## amorphous SiO2 with one OH group to six Si (modelled as Si36O75H6), one NH3 molecule, at one cell's bottleneck, in a ring of 10 Si and 10 O atoms, centred 2.21 Å from the nearest atom of the undisturbed glass, closest contact H to O 2.02 Å
transition-state theory on r2SCAN+rVV10 results
remark: not checked against measurements; the glass is a bond-switching model; a lower path may be missing; uncertain by an order of magnitude or more; a real film may be far more permeable
log10 of the permeability in mol/(m s Pa) (that cell's, dilute gas, 200 °C): -20.2
log10 of the permeability in mol/(m s Pa) (that cell's, dilute gas, 400 °C): -18.8

## gaseous HfMe2, name: dimethylhafnium
ωB97M-V//ωB97X-D3(BJ) results
remark: not checked against measurements
anion vertical detachment energy: 0.38 eV

## gas-phase dissociative electron attachment e⁻ + AsH2(OMe) → AsH(OMe)⁻ + H
CCSD(T)//ωB97X-D3(BJ) results
remark: not checked against measurements
thermochemical threshold energy at 0 K: 1.93 eV

## NH3-adsorbed hydroxylated α-Al2O3 (0001) surface, 15.3 bridging OH groups/nm², coverage 0.73 per nm², intact
ωB97M-V//r2SCAN+rVV10 results
remark: not checked against measurements
adsorption energy (negative if bound): -0.47 eV

## tungstenite (tungsten disulfide) (P6_3/mmc), point defect Li_W, with the pure elements as reservoirs
r2SCAN+rVV10 with HSE06 band edges results
remark: not checked against measurements
formation energy with Fermi level in mid gap: 3.56 eV
most stable charge with Fermi level in mid gap: -1 e

## amorphous InGaZnO4 of low density (5.24 g/cm³), O atom (neighbours Zn at 1.85 Å (which has 4 O), Zn at 1.96 Å (4 O), In at 2.04 Å (5 O)), defect-free, quenched sample 4, 1 eV broadening, energy scale calibrated to ZnO's measured peak
r2SCAN with half a core hole results
remark: such values missed their lab check; a learned potential made the glass
onset of the O K-edge absorption (where the cross-section reaches 0.25 Mb): 531.26 eV
centroid of the O K-edge absorption (over 528 to 548 eV): 539.06 eV
peak energy of the O K-edge absorption (1st of 3 peaks): 535.5 eV
peak energy of the O K-edge absorption (2nd of 3 peaks): 540.3 eV
peak energy of the O K-edge absorption (3rd of 3 peaks): 544.4 eV

## amorphous WO3 with 4.1 × 10¹⁴ OH/cm² (model of W native oxide), reaction Mo(C6H6)2 → Mo(C6H6)* + C6H6, 1.46 nm² cell
rev-vdW-DF2//r2SCAN+rVV10 results
remark: r2SCAN+rVV10 missed its lab check on barriers; a lower path may exist; an electron probably moves on adsorption; from a constrained structure, not a true saddle; may be too low, as electrons probably enter the slab's coarsely sampled conduction band; one patch of a glass that a learned potential made; the adsorbed molecule is an ion
activation barrier (from the adsorbed state): 1.06 eV

## transition state of the gas-phase reaction Hf(CH3)2Cp2 + SiF(OH)(OSiH3)2 → Hf(OSiF(OSiH3)2)(CH3)Cp2 + CH4, singlet path; second reactant: a molecular model of a silanol beside a fluoride; surface modeled: silica
ωB97X-D3(BJ) results
Hf-C distance (breaking bond): 2.49 Å
Hf-C Mayer bond order (breaking bond): 0.76
H-O distance (breaking bond): 1.04 Å
H-O Mayer bond order (breaking bond): 0.62
Hf-O distance (forming bond): 2.34 Å
Hf-O Mayer bond order (forming bond): 0.33

## reaction AlH3(N(CH3)3)* → AlH3* + N(CH3)3* on Al/Ni-terminated NiAl(110) precovered with 4.3 CO per nm², 0.94 nm² cell
r2SCAN+rVV10//rev-vdW-DF2 results
remark: the same calculation in rev-vdW-DF2 missed its lab check on clean surfaces' barriers
activation barrier from the adsorbed reactant: 0.99 eV
energy of the transition state relative to the gas-phase reactant: -1.46 eV

## missing oxygen atom in amorphous In-Ga oxide with an In-to-Ga atomic ratio of 1:2, Fermi level at the conduction band minimum, against ½O2
HSE06 hybrid DFT results
remark: a learned potential made the glass; not checked against measurements
standard deviation over sites of the formation energy (charge +2): 0.81 eV

## intermediate for Si-O bond breaking in wet etching of SiO2 by aqueous H2PO4⁻ (cluster model Si(OH)3-OSi(OH)3), 3 further explicit waters, etchant at 1 mol/L, associative path; at this point: adduct
ωB97M-V/SMD//B3LYP-D4 results
Si-O Wiberg bond order (bond to the leaving group): 0.64
intrinsic atomic orbital charge on the central Si: 1.87 e
intrinsic atomic orbital charge on the leaving O: -1.03 e

## alpha-quartz silica (P3_221), As_Si-Al_Si, charge -1, spin 1/2, about C1 symmetry, nucleus: O with 2 Si at 1.62 Å, 4.19 Å from the atom with the most spin
r2SCAN on HSE06 geometries results
remark: this charge is never the stable one
quadrupole coupling eQVzz/h of ¹⁷O: -4.70 MHz
net spin on the atom (in its Voronoi cell): 0.015 electrons